DFT results

- In2Al3As2Sb3 (space group R3m), biaxially strained by -4.5% in the (0001) plane, cell otherwise fixed: TASK calculated minimum direct band gap 1.438 eV